Computed values

| Formula | Symmetry | Case | Functional | Remark | Isotropic hyperfine interaction with the oxygen-17 nucleus [MHz] | Uniaxial hyperfine constant b of the oxygen-17 nucleus (A∥ = a + 2b) [MHz] |
|---|---|---|---|---|---|---|
| monoclinic HfO2 | P21/c | S on O's site next to Sr on Hf's site, charge +1, spin 1/2, on the O site with 3 Hf at a mean 2.08 Å, about C1 symmetry, nucleus: O with 1 S at 2.03 Å and 3 Hf at 2.15 to 2.21 Å, 2.03 Å from the atom with the most spin | r²SCAN on HSE06 geometries | this charge is never the stable one; in a test radical the isotropic part was over 25% off the all-electron value | -59.5 | -35.6 |